First-principles data

Au adatom at a close-packed Ni(100) step by RPBE => distance to the nearest Ni atom at the step's foot 2.62 angstrom, AIM atomic charge at the step's foot -0.35 e, unsigned Hirshfeld atomic spin moment at the foot of the step 0.02 μ_B
single Co adatom on 2 ML pseudomorphic Ni/Co(0001) by RPBE (remark: the added element's arrangement is assumed) => nearest Ni neighbor distance in the transition-state geometry of the most favorable hop 2.22 angstrom, h$_{TS}$ of the easiest hop (zero at the clean surface's outermost atom) 1.71 angstrom, Bader charge in the transition state (TS) of the easiest hop 0.19 e, absolute value of the Hirshfeld-projected spin moment on the adatom, easiest-hop TS 2.23 μ_B